At the ωB97M-V//r2SCAN+rVV10 level, the ligand transfer F* + AlCl(CH3)2 → CH3* + AlFCl(CH3), which hands CH3 to a top Mg atom (originally bonded to 5 F; already with 1 CH3 in place of as many F) on MgF2(110) (1.58 nm² cell) (remark: not checked against measurements) shows an adsorption energy before reaction (negative if bound) of -1.93 eV. According to RPBE ΔSCF on r2SCAN+rVV10 geometries, a C atom (bonded to 2 H, N and C; one of 4 alike) of intact adsorbed Hf(NEtMe)4 on bare Cu(111) (coverage 0.67 per nm²) (remark: its lab check passed, but had no case like this) has a core-level C 1s binding energy (from the Fermi level, calibrated to one measured line) of 285.58 eV. According to r2SCAN on r2SCAN+rVV10 geometries, intact adsorbed W(CO)6 on clean W(110) (0.88 nm⁻² coverage) (remark: partly dissociated, with a bond stretched by over 18%; at best metastable, as a reacted form is lower) has a work function with the adsorbate of 5.11 eV. At the HISS level, Sn on Ti's site in anatase TiO2 [I41/amd] (net spin 1 μB at charge +1 and 0 μB at charge 0) (remark: such values missed their lab check) shows an emission width at 0 K (electron capture at charge +1) of 0.64 eV. At the transition-state theory with Eckart tunneling on ωB97M-V//ωB97X-D3(BJ) level, the gas-phase addition Ir(Me-amd)(CO)₂ + N₂H₄ = Ir(Me-amd)(NH₂)₂(CO)₂ (Me-amd: N,N'-dimethylacetamidinate) (remark: this method missed its lab check on rates; spin-contaminated; may be far slower at low pressure) shows a log10 of the rate constant in cm³ molecule⁻¹ s⁻¹ (100 °C, high-pressure limit) of -44.5, a log10 of the rate constant in cm³ molecule⁻¹ s⁻¹ (200 °C, high-pressure limit) of -38.4, a log10 of the rate constant in cm³ molecule⁻¹ s⁻¹ (300 °C, high-pressure limit) of -34.3 and a log10 of the rate constant in cm³ molecule⁻¹ s⁻¹ (400 °C, high-pressure limit) of -31.3. According to r2SCAN, a C–C defect pair (C_B–C_B) in h-boron nitride [P6₃/mmc] (at the measured lattice, charge +1, C2v symmetry, atom: one of the defect's two C, with 3 N as neighbours) has an on-site force constant (stiffest axis, with all other atoms held) of 60.5 eV/Å², an on-site force constant (middle axis, with all other atoms held) of 59.1 eV/Å² and an on-site force constant (softest axis, with all other atoms held) of 8.34 eV/Å². At the TASK level, O vacancy with added S near the amorphous SiO₂/amorphous InGaZnO₄ interface (d_int = 0.3 Å (in a-SiO₂, from interface #1)) (remark: one site in one model; one charge is only metastable; includes a wider rearrangement of the stack; its depth differs with its charge; the same calculation in HSE06 missed its lab check) shows a transition level above valence band of amorphous InGaZnO4 (+3/+2) of -0.82 eV. According to HSE06-D3(BJ)//r2SCAN+rVV10, the reaction O-H* + O-InMe2* → (O)2InMe* + CH4 (later ligand exchange; following O-H* + InMe3 → O-InMe2* + CH4; the grafted In is bonded to one O and one OH of the surface) on hydroxylated monoclinic HfO2(-111), with 2.3 terminal OH and 2.3 bridging OH per nm² (1.31 nm² cell) has a lowest unoccupied level of the slab (after the step, with any gaseous product gone, relative to vacuum) of -1.63 eV. According to transition-state theory with Eckart tunneling on ωB97M-V//ωB97X-D3(BJ), the gas-phase ligand exchange TaH3Cp2 + SiH3N(CH3)2 → TaH2(N(CH3)2)Cp2 + SiH4 (remark: not checked against measurements) has a log10 of the rate constant in cm³ molecule⁻¹ s⁻¹ (100 °C, high-pressure limit) of -35.7, a log10 of the rate constant in cm³ molecule⁻¹ s⁻¹ (200 °C, high-pressure limit) of -31.7, a log10 of the rate constant in cm³ molecule⁻¹ s⁻¹ (300 °C, high-pressure limit) of -29.0 and a log10 of the rate constant in cm³ molecule⁻¹ s⁻¹ (400 °C, high-pressure limit) of -27.1. According to r2SCAN, H interstitial near the o-HfO₂(100)/a-SiO₂ interface (at a depth of 4.0 Å inside orthorhombic HfO₂ measured from interface 2, with 1 O bond(s) in the +1 charge state and 3 Hf bond(s) in the -1 charge state) (remark: one site in one model; shallow levels aren't counted) has a stable charge with the Fermi level at the VBM of orthorhombic HfO2 of 1 e and a stable charge with the Fermi level at the CBM of orthorhombic HfO2 of -1 e. According to r2SCAN, an O atom (bonded to 3 In and 1 Ga at 1.87 to 2.45 Å) in amorphous In-Ga-Zn oxide (In:Ga:Zn = 4:1:1) (defect-free, quenched sample 7) (remark: such values missed their lab check; a learned potential made the glass) has a quadrupole coupling C_Q of ¹⁷O of 3.22 MHz and a field-gradient asymmetry η of 0.87. At the HSE06 level, a C–vacancy defect pair (C_N–V_Al) in wurtzite aluminum nitride [P6₃mc] (N↑ − N↓ equivalent to 0 μB at q = 0 and 1 μB at q = -1, higher-lying local minimum at q = 0) (remark: one charge is never the lowest (negative U); the same atoms are lower as another defect; a lower electronic state was found; such energies were too low in their lab check) shows a vertical emission energy if radiative (electron capture at charge 0) of 4.53 eV, a vertical photoionization energy (electron release from charge -1) of 5.45 eV, a vertical emission energy if radiative (hole capture at charge -1) of 0.15 eV and a vertical photoionization energy (hole release from charge 0) of 1.06 eV. According to r2SCAN ΔSCF on r2SCAN+rVV10 geometries, an O atom (bonded to C, and to Mg of the surface; one of 2 alike) of intact adsorbed Mo(CO)6 on clean MgO(100) slab (0.71 nm⁻² coverage) (remark: its lab check passed, but had no case like this; a bond of the surface opens) has a core-level O 1s binding energy (from the vacuum level of the adsorbate-free surface, calibrated to one measured line) of 537.49 eV, a core-level O 1s binding-energy shift (relative to the substrate's own line) of 3.62 eV, an initial-state part of the O 1s shift (relative to the substrate's own line) of 3.82 eV and a final-state (screening) part of the O 1s shift (relative to the substrate's own line) of -0.20 eV. At the RPBE on r2SCAN geometries level, La incorporated on the Mo sublattice in Mo₃Si (trimolybdenum silicide) [Pm-3n] (remark: not checked against measurements) shows a solution energy (against bulk La and bulk Mo) of 3.65 eV. According to LAK on r2SCAN geometries, a Ga atom (neighbours O at 1.82, 1.84, 1.87 and 1.93 Å; nearest metal Ga at 3.03 Å; 3.8 Å from the defect) at an O vacancy holding one H (charge 0; as H on metal; the missing O was bonded to 3 Ga; nearest metals Ga at 1.8 Å, Ga at 1.9 Å, Ga at 2.5 Å, Ga at 3.0 Å and Zn at 3.0 Å) in amorphous oxide of Ga and Zn in the atomic ratio 5:1 (remark: not checked against measurements; a learned potential made the glass; the isotropic part lacks core polarization; this form is never the stable one in HSE06) has an isotropic ⁶⁹Ga hyperfine coupling of -37.8 MHz, a principal ⁶⁹Ga hyperfine value (smallest in size) of -34.6 MHz, a principal ⁶⁹Ga hyperfine value (middle in size) of -38.7 MHz and a principal ⁶⁹Ga hyperfine value (largest in size) of -40.1 MHz. At the r2SCAN level, a free-standing [0001] NW (diameter 0.48 nm) of NbSi₂ (niobium disilicide) [P6₂22] (8 atoms/cell, cell formula Nb₃Si₅) shows a share of the bulk's bonds lost in the ideal cut (bonds of up to 3.14 Å) of 57 % and a share of undercoordinated atoms in the ideal cut of 100 %.